First-principles data

Crystal & Space group & Case & Functional & Remark & Result \\
\hline
Co$_9$NbTa$_2$ & P$\bar{3}$m1 & at a pressure of 5 GPa & revTPSS & - & average DOS within approximately ±0.4 eV of the Fermi level 0.906 states/eV per atom \\
VLi$_2$Se$_2$ & P$\bar{4}$m2 & P$\bar{4}$m2-ordered, unlike-pair fraction 33% & DFT (PBEsol) & - & average DOS within approximately ±0.4 eV of the Fermi level 0.445 states/eV per atom; spin polarization near the Fermi level 92.88 %; largest on-site spin moment 2.496 μ_B; total energy minus that of the P$\bar{4}$m2 configuration in which 67% of pairs are unlike 40.88 meV per atom \\
Ti2C & Fd-3m & +1.6% biaxial strain in the (110) plane & DFT (PBEsol) & - & average DOS within approximately ±0.4 eV of the Fermi level 0.528 states/eV per atom; E$_{strain}$ 6.393 meV per atom; avg. in-plane stress (+ = tension) 4.956 GPa \\
MoReO$_6$ & Cmmm & - & RPBE+U & doubtful & average DOS within approximately ±0.4 eV of the Fermi level 0.219 states/eV per atom \\